Calculated properties

At the HSE06 on r2SCAN geometries level, a Zn atom (with a share of the trapped electrons; neighbours O at 1.92, 2.04 and 2.14 Å; nearest metal Ga at 2.35 Å; 2.36 Å from the defect) at an O vacancy holding one H (charge -1; as H on metal; the missing O was bonded to 2 Ga and 1 Zn; nearest metals Ga at 1.8 Å, Ga at 1.8 Å, Zn at 2.4 Å, Zn at 3.0 Å and Zn at 3.3 Å) in non-crystalline Ga-Zn oxide of metal composition Ga:Zn = 1:1 (remark: such values missed their lab check; a learned potential made the glass; metals trap two of the electrons) shows a nuclear quadrupole coupling constant C_Q of ⁶⁷Zn of -22.6 MHz and a η (EFG) of 0.75.
At the DD-r2SCAN level, Au on Si's site next to interstitial Li in diamond cubic Si (space group Fd-3m) (net spin 1 μB at charge -1 and 0 μB at charge -2) shows a mass-weighted structural difference ΔQ = (Σ m$_i$ ΔR_i²)^½ between charge states -1 and -2 of 1.64 amu^½ Å and a largest shift in atomic position between the relaxed -1 and -2 charge states of 0.08 angstrom.
At the HSE06 on r2SCAN+rVV10 geometries level, polar orthorhombic (Pca21) ZrO$_2$ with Sr on 6.25% of the cation sites and compensating vacancies on 3.12% of the O sites (lattice-matched to the polar phase's (001) plane under +2% biaxial strain, own minimum-energy orientation, cation disorder from a single Zr$_{30}$Sr$_2$O$_{62}$ SQS) (remark: not checked against measurements) shows a HOMO energy relative to the polar Pca2_1 film, anion-aligned of -0.03 eV and a ΔE$_C$ relative to the polar Pca21 film (aligned at the anions) of 0.06 eV.
At the RPBE ΔSCF on r2SCAN+rVV10 geometries level, a surface Ti atom (bonded to 5 N, and to S of the adsorbate; level with the adsorbate-free surface's top heavy atom) beside reacted SOCl2 (split into OS (on Ti) and 2 × Cl (on Ti)) on bare TiN(100) (coverage 0.86 per nm²) (remark: its lab check passed, but had no case like this; other products may be lower) shows an E$_B$(Ti 2p3/2) − E$_B$(substrate Ti 2p3/2) of 0.22 eV.
At the DD-r2SCAN + one-dimensional multiphonon theory with HSE06 coupling level, the vacancy-aluminum pair (V$_{C}$–Al$_{Si}$) in 4H-SiC (space group P6$_3$mc) (C_h–Si_k site pair, total magnetization 1 μ_B (q = 0) and 0 μ_B (q = -1)) (remark: the spin is unsure; a lower electronic state was found; such values missed their lab check badly, and real capture can be far faster) shows an electron capture cross section by direct multiphonon emission at 300 K for the defect in charge state 0 of 6.1e-15 cm².
According to HSE06, a native aluminum interstitial in w-AlN (N↑ − N↓ equivalent to 1 μB at q = 0 and 0 μB at q = -1, higher-lying local minimum at q = -1) (remark: such barriers missed their lab check, and real ones can be far lower) has a classical barrier for electron capture at charge state 0 (configuration-coordinate diagram) of 0.06 eV and a Marcus barrier height for electron trapping at the defect with charge 0 of 0.07 eV.
At the r²SCAN level, an In atom (bonded to 6 O at 2.14 to 2.29 Å) in amorphous form of In$_2$O$_3$ (defect-free quenched configuration #7) (remark: such values missed their lab check, which had only other elements; a learned potential made the glass) shows a C_Q(¹¹⁵In) of 192 MHz and a η (EFG) of 0.46.
At the RPBE level, the Σ = 5 (210) symmetric tilt boundary about [001] in fcc copper decorated with substitutional nickel (Ni at one atom per 0.14 nm² of GB, loading along the GB normal at 0 K, no Poisson relaxation, 30-site bicrystal cell, narrowest dimension 3.6 Å, GB separation 12 Å, strain from clean bicrystal length L$_0$, σ > 0 in tension) (remark: the boundary hardly binds this guest, so it's unlikely to reach this coverage) shows a normal stress at 16.5% strain of 14.4 GPa.
At the TASK level, an As dangling bond (backed by two Ga and one As) with O in place of the As near the interface of Al2O3 on As-terminated GaAs(001) (in GaAs, 1.2 Å from the lower As-terminated GaAs(001)/Al$_2$O$_3$ interface (no. 2)) (remark: one site in one model; one charge is only metastable; the defect moves or rebonds away from this site; a nearby site is lower; a lower state of another sort isn't counted; includes a wider rearrangement of the stack; the same calculation in HSE06 missed its lab check) shows a trap energy E$_T$ − E$_V$ for the +1/0 transition, with respect to the GaAs valence band of -0.06 eV.
According to HSE06, iron substituting for gallium in tetragonal ordered Ga$_{0.5}$Al$_{0.5}$Sb (space group P-4m2) (chemically ordered alloy, elemental reservoirs (Δμ$_i$ = 0 for all species)) (remark: a hybrid suits this metal reservoir poorly; not checked against measurements) has a formation energy (E$_F$ = E$_g$/2) of 0.98 eV, a preferred defect charge q with the electron chemical potential at mid-gap of -1 e, an E$_f$(q = 0, E$_F$ = E$_{VBM}$) of 1.42 eV and an E$_f$(q = -1, E$_F$ = E$_{VBM}$) of 1.52 eV.
According to ωB97X-D3(BJ), the precursor complex for the gas-phase PtCl₂(CO)₂ + SiHCl → Pt(SiHCl₂)Cl(CO)₂ insertion (singlet state) has a d(Pt–Cl) for the bond broken by the reaction of 2.33 angstrom, a MBO(Pt–Cl) for the bond broken during the reaction of 0.60, a Pt–Si distance (bond formed in the reaction) of 3.27 angstrom, a bond order (Mayer) of the Pt–Si bond formed on going from reactants to products of 0.08, a Si–Cl distance (bond formed in the reaction) of 2.43 angstrom and a bond order (Mayer) of the Si–Cl bond formed on going from reactants to products of 0.53.
According to RPBE//rev-vdW-DF2, the elementary step HCOOH* → HCOO* + H* on (CH$_3$)$_3$CN-covered Mo(321) with 3.0 preadsorbed (CH$_3$)$_3$CN per nm² (surface cell area 1.67 nm²) (remark: the layer has a lower arrangement that the search missed; counts from the reactant's rearranged layer; the search may have missed a lower arrangement of the layer; any barrier to entering the layer is left out) has a saddle-point energy with respect to the gaseous reactant of 0.84 eV.